First-principles data

Calculations on AuCoAs2 [P-3m1] with GGA-PBE yield a density of states within about 0.2 eV of the Fermi level of 0.712 states/eV per atom and a mean Fermi velocity of 4.017 10⁵ m/s.
With r²SCAN+rVV10, we obtain for a neutral vacancy on the N sublattice (site 5 of 5) in Al2B3N5 [Cm] (vs. pure elements, 30 atoms/cell) (remark: doubtful: it includes the strain energy of another functional's geometry) a formation energy of 6.64 eV.
Calculations on a substitutional Au impurity at the Ni site in NiO (nickelous oxide) [R-3m] (1 out of 14) with GGA-PBEsol yield a net spin moment of the cell of 1.002 μB and a largest spin moment on one atom of 1.272 μB.
With GGA-PBEsol, we obtain for an In2AlSb2As(11-20) slab [P3m1] (d_slab = 8.9 Å) a surface energy of 0.49 J/m2.
Calculations on ScGaS3 [P3m1] with PBE+D3(BJ) yield a formation energy of -1.41 eV/atom.
Calculations on a Ru3Ir(100) slab [Imm2] (d_slab = 6.7 Å) with GGA-PBEsol yield a work function of 4.64 eV.
Calculations on an ordered Hf0.5Ti0.5O2(100) slab [P2_1] (d_slab = 9.9 Å) with GGA-PBE yield a calculated band gap of 2.41 eV. In the lab, Hf0.5Ti0.5O2 (orthorhombic, Pbcn) shows an optical gap of 3.42 eV (film, as deposited, indirect allowed transition, XPS Hf:Ti 0.48:0.52, optical absorption).
Calculations on an YNiC2(010) slab [Amm2] (d_slab = 6.7 Å) with MACE-MPA-0 (machine-learned potential) yield a surface energy of 2.16 J/m2.